Computed values

CuSiSb₂ in P4/mmm by rSCAN (remark: doubtful) -> mean Fermi velocity 10.41 10⁵ m/s